Calculated properties

triclinic Ca5Ge3O11 (#2), tin replacing germanium (site 2 of 3), 1 in 6; HSE06; substitution energy 1.64 eV
VS2N3Br2 (P-1), neutral S vacancy (site 1 of 2), 32-atom cell; HSE06+D3(BJ); net spin moment of the cell 2 μB
HfTa3V8 (P3m1), neutral V-on-Ta antisite (next to 1 Hf, 3 Ta and 12 V), 36-atom cell; HSE06; density of states within about 0.4 eV of the Fermi level 1.009 states/eV per atom
orthorhombic MgPd3O6 (#65), lithium replacing magnesium, 1 in 4; r²SCAN (remark: doubtful); calculated widest gap near the Fermi level 0.690 eV
TaTiW2Mo2 (I4/mmm); PBEsol; density of states within about 0.4 eV of the Fermi level 0.776 states/eV per atom; shear modulus (Hill average) 86.64 GPa; Young's modulus (Hill average) 233.3 GPa; highest zone-centre vibration of the computed cell 295.5 cm⁻¹; energy of mixing from TaW3Mo2 and TaTi3Mo2 in the P4/mmm structure -50.42 meV/atom; Poisson's ratio (Hill average) 0.347
hexagonal NbIr3(10-10) (#194), 9.6 Å film; r2SCAN+SOC; work function 4.59 eV
trigonal Ni2CuAl2(11-20) (#156), 7.9 Å film; r2SCAN+rVV10; density of states within about 0.2 eV of the Fermi level 0.519 states/eV per atom
trigonal Sn5Ge3Si4 (#156); LDA; shear modulus (Hill average) 33.82 GPa; Young's modulus (Hill average) 85.97 GPa; elastic constant C11 105.8 GPa; elastic constant C12 49.68 GPa; elastic constant C13 27.27 GPa